α-Ga4GeO8, N at the O position, 4i site at (0.11, 0, 0.7), under the growth conditions most favorable for the defect
functional: r2SCAN with HSE06 band edges
formation energy at the VBM for charge state +1: 2.06 eV
formation energy at the VBM for charge state 0: 2.69 eV
formation energy at the VBM for charge state -1: 5.38 eV